Mg₂ScAg [No. 139] was studied in DFT-r2SCAN, where its formation energy equals -0.17 eV per atom.
Within DFT-HSE06, Ge2Se3 [C2/c] (remark: doubtful: it includes the strain energy of another functional's geometry) is found to have a formation energy of -0.04 eV per atom.
Y2IrPd3 [R-3m] was studied in DFT-PBEsol, where its formation energy equals -0.76 eV per atom.
Within MS-PBEl, YScAu₂Sn₂ [No. 156] is found to have a formation energy of -0.91 eV per atom.
Ba₂InO₄ [No. 139] was studied in DFT-PBEsol, where its formation energy equals -2.10 eV per atom.
Within DFT-r2SCAN, Ti₂Ir₂Co₂ZnGa [No. 115] is found to have a formation energy of -0.64 eV per atom.
Within DFT-r2SCAN, Ag2HgGeSeTe3 [Aem2] (Cm order with 42% unlike pairs) is found to have a formation energy of -0.15 eV per atom.
Pb₂Zn₅S₇ [No. 160] was studied in DFT-HSE06, where its formation energy equals -0.76 eV per atom.
InZr₃Bi₅ [No. 191] was studied in DFT-HSE06 (remark: doubtful: it includes the strain energy of another functional's geometry), where its formation energy equals -0.16 eV per atom.
Within r2SCAN+D3(BJ), NbHgI₄ [No. 12] is found to have a formation energy of -0.61 eV per atom.
Within SevenNet-0 (machine-learned potential), TaZrCN [No. 166] is found to have a formation energy of -1.09 eV per atom.
Within MS0, La₂Mo₂Al₂C [No. 12] (remark: doubtful: it includes the strain energy of another functional's geometry) is found to have a formation energy of -0.20 eV per atom.
NiAgAu₂In₂ [No. 156] was studied in rMS-RPBEl, where its formation energy equals -0.08 eV per atom.
Within rev-vdW-DF2, ordered Hf₀.₈Zr₀.₂S₀.₂Se₁.₈ [No. 8] is found to have a formation energy of -1.39 eV per atom.
C₂₄H₁₀F₂₄N₁₀Rh₂ [No. 2] was studied in DFT-HSE06 (remark: doubtful: it includes the strain energy of another functional's geometry), where its formation energy equals -0.78 eV per atom.
NbO [P4/nmm] was studied in DFT-PBEsol, where its formation energy equals -1.85 eV per atom. Experiment gives NbO (Pm-3m) a formation enthalpy of -98 kcal/mol, or -2.12 eV/atom (298 K).
SnWS₃Se [No. 12] was studied in r2SCAN+D3(BJ), where its formation energy equals -0.37 eV per atom.
Within SevenNet-l3i5 (machine-learned potential), LuV₂ [No. 191] is found to have a formation energy of 0.43 eV per atom.
Within vdW-DF, CsK2Ag3C6 [C2/m] (remark: doubtful: it includes the strain energy of another functional's geometry) is found to have a formation energy of 0.17 eV per atom.
Pt₂Mg₃ [No. 164] was studied in DFT-HSE06, where its formation energy equals -0.79 eV per atom.
In3Ga2BSb6 [P3m1] was studied in rMS-RPBEl, where its formation energy equals 0.10 eV per atom.
Within DFT-r2SCAN, InCoF₆ [No. 148] is found to have a formation energy of -2.44 eV per atom.
ordered TiMnNiGa₀.₅Al₀.₅ [No. 115] was studied in DFT (LDA), where its formation energy equals -0.44 eV per atom.
Cr₃Al₂B₂ [No. 65] was studied in DFT-PBEsol (remark: not the ground state), where its formation energy equals -0.34 eV per atom.
Within DFT-HSE06, BaZrPd₂Sb₂ [No. 164] (remark: doubtful: it includes the strain energy of another functional's geometry) is found to have a formation energy of -1.09 eV per atom.
La3Cu4Al4 [I-43m] was studied in SevenNet-l3i5 (machine-learned potential), where its formation energy equals -0.35 eV per atom.
SrAg₆Sn₂ [No. 123] was studied in SevenNet-l3i5 (machine-learned potential) (remark: doubtful: it relaxed to a cell whose proportions differ from the given one's by over 8%), where its formation energy equals -0.16 eV per atom.
ZrIrSi [No. 189] was studied in DFT-HSE06, where its formation energy equals -1.13 eV per atom.
Ca₆SSe₃Te₂ [No. 12] was studied in DFT-PBEsol, where its formation energy equals -1.90 eV per atom.
MgLi4P2 [Cmmm] was studied in vdW-DF3-opt1 (remark: doubtful: it includes the strain energy of another functional's geometry), where its formation energy equals -0.37 eV per atom.
InGa₆Sb₇ [No. 146] was studied in r2SCAN+SOC (remark: doubtful: it includes the strain energy of another functional's geometry), where its formation energy equals -0.23 eV per atom.
Within PET-OMat-S (machine-learned potential), Ba₆AlSnSb [No. 174] is found to have a formation energy of -0.51 eV per atom.